DFT results

Q: What does PBEsol give for In2AlPAs2 (space group Imm2)?
A: The electron effective mass is 0.05 m_0.

Q: What does mBJ give for Si5GeN8 (space group Pm) (-2.4% biaxial strain in the (100) plane)?
A: The electron effective mass is 0.49 m_0.

Q: What does PET-MAD-S 1.6 (machine-learned potential) give for a two-dimensional (2D) nanosheet of PtSSe?
A: The formation energy per atom is -0.43 eV per atom.

Q: What does PBE give for hexagonal SbAgSn2Al2 (space group P-6m2)?
A: The mean atomic volume is 23.1 Å3/atom.

As measured, HfN (Fm-3m) has a formation enthalpy of -371 kJ/mol.
Q: What does revTPSS give for rock-salt HfN (space group Fm-3m)?
A: The formation energy per atom is -1.86 eV per atom.

Q: What does PBEsol give for ZrCd2 (space group Fd-3m)?
A: The mean atomic volume is 20.9 Å3/atom.

Q: What does PBE give for monoclinic Sc2GaBN4 (space group Pm)?
A: The computed lowest direct bandgap is 1.807 eV.

Q: What does revTPSS give for trigonal Al3AsSb2 (space group P3m1) (-1% (10-10) biaxial strain)?
A: The electron effective mass is 0.13 m_0.

Task: estimate the r2SCAN result for Ag2YInTe4 (space group I-4) (remark: doubtful).
Answer: reciprocal of the direction-averaged inverse hole effective mass 0.702 m_0

Q: What does PBE give for Al2InGaO6 (space group P-6m2)?
A: The lowest Γ-point phonon frequency excluding acoustic modes (imaginary reported as negative) is -195.4 cm⁻¹.

Q: What does MACE-MPA-0 (machine-learned potential) give for Fe12Pt3Pd (space group I4/mmm) (+2% uniaxial strain along [001])?
A: The mean atomic volume is 13.1 Å3/atom.

Task: estimate the PET-MAD-S 1.6 (machine-learned potential) result for cubic ordered GaAs0.25P0.75 (space group P-43m) (+2.4% [110] uniaxial strain).
Answer: mean atomic volume 21.1 Å3/atom

Task: estimate the PET-OMAD-S (machine-learned potential) result for beta-quartz silicon dioxide (+1.5% shear, axes [1-100] and [11-20]).
Answer: strain energy E_s 0.501 meV/atom and shear stress τ 0.778 GPa

Q: What does PBE give for tetragonal MoRe2O9 (space group P4/mmm) ((001) in-plane biaxial strain of +2.4%, no out-of-plane cell relaxation) (remark: doubtful)?
A: The density of electronic states g(E) within roughly 0.4 eV on either side of the Fermi level is 0.188 states/eV per atom and the strain energy E_s is 28.21 meV/atom.

Q: What does PET-OMat-S+D3(BJ) (machine-learned potential) give for monoclinic SnGeSiN4 (space group Cm) ((001) in-plane biaxial strain of +1%, no out-of-plane cell relaxation)?
A: The strain energy E_s is 3.678 meV/atom and the average in-plane normal stress (+ tensile, − compressive) is 5.502 GPa.

Task: estimate the HSE06 result for a sheet of GeSSe (-1.5% biaxial strain in its plane) (remark: doubtful: the k-mesh, or the interpolation on it, may be too coarse).
Answer: computed E_gap 0.38 eV

Q: What does rVV10 give for a two-dimensional (2D) nanosheet of ReSeTe?
A: The density of electronic states g(E) within roughly 0.2 eV on either side of the Fermi level is 0.329 states/eV per atom.

Task: estimate the MS2 result for hexagonal ReMoSe4 (space group P-6m2).
Answer: density of electronic states g(E) within roughly 0.2 eV on either side of the Fermi level 0.608 states/eV per atom and largest local spin magnetic moment μ_spin 0.022 Bohr magnetons

Task: estimate the PET-MAD-S 1.6+D3(BJ) (machine-learned potential) result for WMo2S6 (space group Cm) (+3% biaxial strain in the (001) plane, other dimensions held).
Answer: strain energy E_s 28.72 meV/atom and average in-plane normal stress (+ tensile, − compressive) 7.904 GPa

Q: What does MS2 give for Hf2ZrNbN4 (space group Cmmm)?
A: The density of electronic states g(E) within roughly 0.2 eV on either side of the Fermi level is 0.366 states/eV per atom.

Q: What does LDA give for monoclinic Sn2Zr2SSe7 (space group Cm) (-3% (100) biaxial strain)?
A: The density of electronic states g(E) within roughly 0.4 eV on either side of the Fermi level is 0.238 states/eV per atom.

Q: What does PBE give for Ni3Ag3Al2 (space group Pmm2) (+1% biaxial strain in the (001) plane)?
A: The density of electronic states g(E) within roughly 0.2 eV on either side of the Fermi level is 0.578 states/eV per atom, the strain energy E_s is 1.405 meV/atom and the average in-plane normal stress (+ tensile, − compressive) is 1.590 GPa.

Task: estimate the PBEsol result for rhombohedral ordered Cd0.75Zn0.25Se (space group R-3m).
Answer: formation energy per atom -0.45 eV per atom

Q: What does r2SCAN give for hexagonal Al2BN3 (space group P63mc)?
A: The lattice parameter a is 2.949 angstrom, the lattice constant c is 14.29 angstrom, the mass density is 3.294 g/cm³, the average nearest-neighbor distance ⟨d_NN⟩ is 1.719 angstrom, the min. N–1NN distance is 1.516 angstrom and the longest N bond length in the first coordination shell is 1.890 angstrom.